## ordered In0.5Ga0.5As (No. 33)
DFT-r2SCAN results
bulk elastic modulus: 64 GPa

## Zr2Ta2SnC3Sb (P3m1)
r²SCAN+rVV10 results
magnetic moment per atom: 0.00 Bohr magnetons per atom

## Ba2Sr2ZrW3O6N6 (No. 38)
r²SCAN+rVV10 results
V/N: 13.7 Å^3/atom

## SrTaO3 (No. 140), neutral oxygen vacancy
DFT-r2SCAN results
net moment change per monovacancy (ΔM_vac): 0.00 μB

## NiSc8In22TcS48 (R3)
DFT-r2SCAN results
calculated band gap: 1.35 eV

## TlCu4Au3O12 (No. 204), (110) surface plane
DFT-r2SCAN results
remark: may be polar
surface energy per unit area: 1.12 J m⁻²

## Zn35SnTe36 (No. 156)
r²SCAN+rVV10 results
density: 5.67 g/cm³
energy above the convex hull of competing phases: 26 meV/atom
cohesive energy per atom: 2.60 eV atom⁻¹

## ordered FeSn0.0625Si0.9375O3 (No. 1)
r²SCAN+U results
G-modulus: 47 GPa
Young's modulus of elasticity: 120 GPa

## ScZr2N (No. 160)
DFT-r2SCAN results
density: 5.74 g/cm³
energy above the convex hull of competing phases: 27 meV/atom
cohesive energy per atom: 6.12 eV atom⁻¹
total DOS at the Fermi energy: 0.50 per eV per atom

## PbCu16In8B7HSe31 (P1)
r²SCANh results
density: 5.84 g/cm³
energy above the convex hull of competing phases: 59 meV/atom

## Cu4Sn3Sb (No. 156), element: Sn
r²SCAN+rVV10, calibrated results
δIS(¹¹⁹Sn): 2.12 mm/s

## VW3C4 (P63/mmc)
DFT-r2SCAN results
G-modulus: 249 GPa
Young's modulus of elasticity: 612 GPa

## NiNb7V7AsO32 (No. 1)
r²SCAN+U results
V/N: 10.6 Å^3/atom

## Li8PbCd4Sn3Te16 (No. 6), interstitial silver atom
r²SCAN+rVV10 results
remark: with one Li atom pushed out of its site
partial atomic volume of a single added Ag atom: 14.4 Å³

## Cu13O7 (No. 2)
r²SCAN+U results
formation energy from the elements: -0.57 eV atom⁻¹

## CsSc18As12Te9 (No. 189)
r²SCAN+rVV10 results
bulk elastic modulus: 37 GPa

## Ce4AlSi3O16 (P-4m2)
DFT-r2SCAN results
remark: the magnetic order is undecided
maximum local magnetic moment: 0.10 μB
μ_0M_s: 0.04 T
abs((N_↑ − N_↓)/(N_↑ + N_↓)) at EF: 61 %
energetic preference for ferromagnetism over the lowest-lying alternative ordering: 2 meV per magnetic atom

## Ce4N3 (No. 221)
DFT-r2SCAN results
remark: the magnetic order is undecided
maximum local magnetic moment: 0.68 μB
μ_0M_s: 0.03 T
abs((N_↑ − N_↓)/(N_↑ + N_↓)) at EF: 13 %
energetic preference for ferromagnetism over the lowest-lying alternative ordering: -11.5 meV per magnetic atom

## Al23Ge6MoO48 (No. 6)
DFT-r2SCAN results
bulk elastic modulus: 191 GPa

## CsPt2Sb (No. 59)
r²SCAN+rVV10 results
magnetic moment per atom: 0.00 Bohr magnetons per atom

## LiPd2Sn (No. 225)
DFT-r2SCAN results
density: 9.02 g/cm³
energy above the convex hull of competing phases: -51 meV/atom
cohesive energy per atom: 3.90 eV atom⁻¹
total DOS at the Fermi energy: 0.37 per eV per atom

## TaMo2Te5I (No. 59)
DFT-HSE06 results
calculated band gap: 1.13 eV

## Lu6Nb3C8 (P1)
DFT-r2SCAN results
formation energy from the elements: -0.61 eV atom⁻¹

## Li4Zn2GaVS8 (No. 5), (100) surface plane
r²SCAN+rVV10 results
remark: about 0.5 eV less on a face of like energy
E_vac − E_VBM (semilocal DFT): 6.83 eV
EA (semi-local DFT): 5.51 eV